Computed values

Compound & Space group & Case & Theory & Remark & Result \\
\hline
InP & F-43m & In-site Be at the In core of the 90° Lomer dislocation, Burgers vector 1/2⟨110⟩, line along ⟨110⟩, glide plane (001), core structure: 5/7 ring, one defect per 16.7 Å of line & dielectric-dependent r²SCAN hybrid on r²SCAN geometries & the same calculation in r2SCAN missed its lab check in Si; includes the potential of a charged line, which depends on the cell; the crystal between the cell's cores is strongly sheared & binding energy to the dislocation (positive if they attract, Fermi level at mid-gap, charge +1 at the core and -1 in the bulk) 0.73 eV \\
Ge & Fd-3m & Cr on Ge's site at the perfect screw dislocation, Burgers vector 1/2⟨110⟩, line along ⟨110⟩, core structure: glide set, reconstructed with a double period, one defect per 16.1 Å of line & dielectric-dependent r²SCAN hybrid on r²SCAN geometries & the same calculation in r2SCAN missed its lab check in Si; an electronic state is unsure & binding energy to the dislocation (positive if they attract, charge -1) 1.23 eV \\
GaP & F-43m & substitutional Ni on the Ga site at the P core of the Lomer edge dislocation, Burgers vector 1/2⟨110⟩, line along ⟨110⟩, glide plane (001), core structure: 5/7 ring, one defect per 15.4 Å of line & HSE06 on r²SCAN geometries & the same calculation in r2SCAN missed its lab check in Si; may be much too strong, as the cell's other dislocations add to the shear; includes the potential of a charged line, which depends on the cell; the crystal between the cell's cores is strongly sheared & binding energy to the dislocation (positive if they attract, charge -1) 0.87 eV; binding energy to the dislocation (positive if they attract, charge -2) 1.36 eV \\
GaAs & F-43m & V_Ga at the Ga core of the vacancy-type Frank partial, Burgers vector 1/3⟨111⟩, line along ⟨110⟩, fault plane (111), lowest core structure found, one defect per 16.0 Å of line & dielectric-dependent r²SCAN hybrid on r²SCAN geometries & the same calculation in r2SCAN missed its lab check in Si; includes the potential of a charged line, which depends on the cell; may include the metastable core's own relaxation & binding energy to the dislocation (positive if they attract, Fermi level at mid-gap, charge -1 at the core and -2 in the bulk) 2.85 eV \\
ZnO & P6_3mc & Sn substituting for Zn at a mixed (a+c) threading dislocation, Burgers vector 1/3⟨11-23⟩, line along [0001], glide plane (1-100), lowest core structure found, one defect per 10.4 Å of line & HSE06 on r²SCAN geometries & the same calculation in r2SCAN missed its lab check in Si; may not be converged with the cell's size & binding energy to the dislocation (positive if they attract, Fermi level 0.14 eV above the valence band) 1.26 eV; binding energy to the dislocation (positive if they attract, Fermi level 2.45 eV above the valence band) 1.38 eV \\
Si & Fd-3m & interstitial Ni at the Frank partial of vacancy type, Burgers vector 1/3⟨111⟩, line along ⟨110⟩, fault plane (111), core structure: 5/7 ring, with every atom fourfold, one defect per 15.4 Å of line & r²SCAN & this method missed its lab check & binding energy to the dislocation (positive if they attract, charge 0) 0.69 eV \\
SiC & F-43m & S substituting for C at the C core of a 30° Shockley partial, Burgers vector 1/6⟨112⟩, line along ⟨110⟩, glide plane (111), core structure: glide set, with its core atoms paired along the line, one defect per 12.3 Å of line & HSE06 on r²SCAN geometries & the same calculation in r2SCAN missed its lab check in Si & binding energy to the dislocation (positive if they attract, Fermi level 0.53 eV above the valence band) 0.79 eV; binding energy to the dislocation (positive if they attract, Fermi level 2.23 eV above the valence band) 3.04 eV \\
AlSb & F-43m & Zn on Al's site at the Sb core of the 30° Shockley partial, Burgers vector 1/6⟨112⟩, line along ⟨110⟩, glide plane (111), core structure: glide set, with its core atoms paired along the line, one defect per 17.5 Å of line & HSE06 on r²SCAN geometries & the same calculation in r2SCAN missed its lab check in Si; includes the potential of a charged line, which depends on the cell & binding energy to the dislocation (positive if they attract, Fermi level 0.14 eV above the valence band) 0.33 eV; binding energy to the dislocation (positive if they attract, Fermi level 1.01 eV above the valence band) 0.33 eV \\